Simulation summary

Hg4MgSe4Te (Imm2) / HSE06 hybrid DFT / calculated minimum vertical band gap 0.342 eV
LaIrPt (Imma) / BLYP / calculated Eg 0.00 eV
TaRuPtPd (Pmmm) / DFT (PBEsol) (remark: doubtful: differences from other cells or methods may come from unequal k-meshes, smearings or other settings) / lowest Γ-point phonon frequency excluding acoustic modes (imaginary reported as negative) 104.0 cm⁻¹
PbSnSe₂ (P4/mmm), (001) biaxial strain, ε = +0.8% / DFT-LDA / volume per atom 26.9 Å³/atom
K₂Cd₂OSe₂ (C2/m), (010) biaxial strain, ε = +1.5% / r²SCAN+rVV10 / strain energy 1.960 meV per atom / mean in-plane stress (negative in compression) 0.831 GPa
Cs₂AuH₅ (I4mm) / HISS / calculated Eg 2.59 eV
InGa₄BP₆ (P3m1) / PET-MAD-S 1.6+D3(BJ) (machine-learned potential) / incompressibility 87 GPa
monoclinic hafnia, uniaxial strain ε = +3% along [001] / GW (G0W0@HSE06) / calculated Eg 6.28 eV; vs measured: unstrained HfO2 (monoclinic, P21/c): band gap 5.7 eV
half-Heusler NaZnSb (F-43m) / r²SCAN+D3(BJ) / directional harmonic mean hole mass ⟨1/mh*⟩⁻¹ 0.093 m₀
LaW₂Si₂C (P4/mmm) / HSE06 hybrid DFT / C33 322.2 GPa / C44 105.4 GPa / isotropic Poisson ratio (VRH) 0.229 / longitudinal acoustic velocity (polycrystalline average) 6.114 km/s / polycrystalline shear wave velocity 3.625 km/s / Debye characteristic temperature from elastic data 472.4 K
CdSn₃Te₄ (P4/mmm) / HSE06 hybrid DFT / calculated Eg 0.00 eV; vs measured: CdSn3Te4 (rock salt, Fm-3m): optical gap 0.8 eV (film, direct, optical transmittance)
HfZr₂NbN₄ (Pmmm) / r2SCAN meta-GGA / E_f -1.79 eV per atom
xenon (P6₃/mmc), under an applied pressure of 4.5 GPa / SevenNet-l3i5+D3(BJ) (machine-learned potential) / volume per atom 46.9 Å³/atom
Na₄H₄TeS₃ (P1) / r2SCAN meta-GGA (remark: without LO-TO splitting) / highest-frequency Γ mode without LO–TO splitting 4194 cm⁻¹
Sc2HfO (P63/mmc) / DFT (PBEsol) / lowest Γ-point phonon frequency excluding acoustic modes (imaginary reported as negative) 41.98 cm⁻¹ / ρab (phonon-limited, 300 K) 73.11 μΩ cm / c-axis electron-phonon resistivity at room temperature 39.74 μΩ cm / EPC constant λ 0.465 / electronic MFP λe (T = 300 K) 3.186 nm
Ga3Al2BAs6 (P3m1), +1.6% biaxial strain in the (0001) plane / r2SCAN meta-GGA / volume per atom 21.9 Å³/atom